Computed values

BaY₂Si₂O₇F₂ (P1̄), Cl atom occupying an O lattice site, Wyck. 2i, x/a = 0.29, y/b = 0.55, z/c = 0.64 by HSE06 (remark: further charges may be stable) => (1+/1-) charge transition level above the VBM 4.98 eV, (1+/1-) charge transition level below the CBM 1.95 eV
InGaN2 (I-42d), Ga vacancy by r2SCAN with HSE06 band edges => (3+/1+) charge transition level above the VBM 0.77 eV, (3+/1+) charge transition level below the CBM 0.73 eV, (1+/0) charge transition level above the VBM 1.49 eV, (1+/0) charge transition level below the CBM 0.01 eV
In2S3 (R-3c), interstitial In by r2SCAN with HSE06 band edges (remark: further charges may be stable) => (3+/2+) charge transition level above the VBM 1.35 eV, (3+/2+) charge transition level below the CBM 0.04 eV, (2+/1+) charge transition level above the VBM 1.37 eV, (2+/1+) charge transition level below the CBM 0.02 eV, (1+/0) charge transition level above the VBM 1.39 eV, (1+/0) charge transition level below the CBM 0.00 eV
zinc blende CdSe (F4̄3m), F atom occupying a Se lattice site by DD-RSH-CAM => (1+/0) charge transition level above the VBM 2.00 eV, (1+/0) charge transition level below the CBM 0.01 eV
MgO, Al-Li pair (Al_Mg–Li_Mg) by HSE06 => (1+/0) charge transition level above the VBM 0.06 eV, (1+/0) charge transition level below the CBM 6.48 eV
GaAs, Be-O pair (Be_Ga–O_As) by r²SCAN (remark: the host may rearrange around Be_Ga–O_As(-2)) => (0/2-) charge transition level above the VBM 0.93 eV
Mo2Se3S (P3m1), Mo vacancy, site 1b at 1/3 2/3 0.49 by r2SCAN+rVV10 with HSE06 band edges => (1+/0) charge transition level above the VBM 0.15 eV, (1+/0) charge transition level below the CBM 1.07 eV, (0/1-) charge transition level above the VBM 0.53 eV, (0/1-) charge transition level below the CBM 0.68 eV, (1-/2-) charge transition level above the VBM 1.02 eV, (1-/2-) charge transition level below the CBM 0.20 eV
Cd₄OS₃ (Pmn2₁), Cd vacancy, Wyck. 4b, frac. coords. 0.23 0.68 0.0 by HSE06 => (4+/3+) charge transition level above the VBM 0.41 eV, (4+/3+) charge transition level below the CBM 1.36 eV, (3+/2+) charge transition level above the VBM 0.62 eV, (3+/2+) charge transition level below the CBM 1.15 eV, (2+/0) charge transition level above the VBM 1.11 eV, (2+/0) charge transition level below the CBM 0.66 eV
LiB₁₃C₂ (Imma), P atom occupying a C lattice site by HSE06 => (1+/0) charge transition level above the VBM 1.36 eV, (1+/0) charge transition level below the CBM 2.03 eV, (0/1-) charge transition level above the VBM 1.55 eV, (0/1-) charge transition level below the CBM 1.85 eV
theta-Al₂O₃ (C2/m), Si-vacancy pair (Si_Al–V_Al) by PBE0 (remark: the host may rearrange around Si_Al–v_Al(0); the host may rearrange around Si_Al–v_Al(-1)) => (0/1-) charge transition level above the VBM 1.62 eV
BaSr₂As₂ (P3̄m1), Co atom occupying a Sr lattice site by r2SCAN+rVV10 with HSE06 band edges => (1+/0) charge transition level above the VBM 0.59 eV, (1+/0) charge transition level below the CBM 1.43 eV, (0/1-) charge transition level above the VBM 1.33 eV, (0/1-) charge transition level below the CBM 0.69 eV
Cd₄SeS₃ (R3m), Se vacancy by r2SCAN+rVV10 with HSE06 band edges (remark: further charges may be stable) => (2+/0) charge transition level above the VBM 0.67 eV, (2+/0) charge transition level below the CBM 1.04 eV
cubic In₂O₃, Ge-Zn pair (Ge_In–Zn_In) by HSE06 => (1+/0) charge transition level above the VBM 0.52 eV, (1+/0) charge transition level below the CBM 2.08 eV
Ba2GaNbO6 (Fm-3m), O vacancy by HSE06 => (1-/2-) charge transition level above the VBM 4.40 eV, (1-/2-) charge transition level below the CBM 0.41 eV
InAlSb₂ (R3m), antisite Sb on the Al sublattice by r2SCAN+rVV10 with HSE06 band edges => (2+/1+) charge transition level above the VBM 0.12 eV, (2+/1+) charge transition level below the CBM 1.04 eV, (1+/0) charge transition level above the VBM 0.50 eV, (1+/0) charge transition level below the CBM 0.66 eV
BaGaAlTe₄ (P4/nbm), Te vacancy by r2SCAN+rVV10 with HSE06 band edges (remark: further charges may be stable) => (2+/1+) charge transition level above the VBM 0.61 eV, (2+/1+) charge transition level below the CBM 1.05 eV, (1+/0) charge transition level above the VBM 0.79 eV, (1+/0) charge transition level below the CBM 0.87 eV
Zn2Ge2As3P (C2), interstitial H by r2SCAN with HSE06 band edges => (1+/1-) charge transition level above the VBM 0.90 eV, (1+/1-) charge transition level below the CBM 0.45 eV
KAu(IO₃)₄ (C2), O vacancy, direct coordinates 0.03 0.43 0.2, Wyckoff symbol 4c by r2SCAN with HSE06 band edges (remark: further charges may be stable) => (2+/1+) charge transition level above the VBM 1.68 eV, (2+/1+) charge transition level below the CBM 2.06 eV, (1+/0) charge transition level above the VBM 1.72 eV, (1+/0) charge transition level below the CBM 2.01 eV
half-Heusler TbPtSb, Ge atom occupying a Sb lattice site by HSE06 (remark: 4f levels left out) => (0/1-) charge transition level above the VBM 0.01 eV, (0/1-) charge transition level below the CBM 0.80 eV
CuAlTeSe (Cc), Al vacancy by r2SCAN with HSE06 band edges (remark: further charges may be stable) => (2-/3-) charge transition level above the VBM 1.59 eV, (2-/3-) charge transition level below the CBM 0.57 eV
Li₂ScIO₆ (R3), Sc vacancy by r2SCAN with HSE06 band edges => (2+/1+) charge transition level above the VBM 1.39 eV, (2+/1+) charge transition level below the CBM 3.28 eV, (1+/2-) charge transition level above the VBM 1.56 eV, (1+/2-) charge transition level below the CBM 3.11 eV, (2-/3-) charge transition level above the VBM 1.78 eV, (2-/3-) charge transition level below the CBM 2.88 eV
antiperovskite Ca₃SnO (Pm3̄m), La atom occupying a Ca lattice site by r2SCAN with HSE06 band edges => (1+/0) charge transition level above the VBM 0.37 eV, (1+/0) charge transition level below the CBM 0.00 eV
CdS (P6₃mc), Y atom occupying a Cd lattice site, 2a (0, 0, 0) by HSE06 => (1+/0) charge transition level above the VBM 2.16 eV, (1+/0) charge transition level below the CBM 0.03 eV
CaGa₂Se₄ (Fddd), antisite Ga on the Se sublattice, 32h site at (0.0, 0.09, 0.25) by r2SCAN with HSE06 band edges (remark: further charges may be stable) => (3+/2+) charge transition level above the VBM 0.35 eV, (3+/2+) charge transition level below the CBM 2.69 eV, (2+/1+) charge transition level above the VBM 1.17 eV, (2+/1+) charge transition level below the CBM 1.86 eV, (1+/1-) charge transition level above the VBM 1.66 eV, (1+/1-) charge transition level below the CBM 1.37 eV